DFT results

When the (100) surface of Ti3CN2 [C2/m] (9.0 Å film) is calculated with GGA-PBEsol, the work function is 3.73 eV.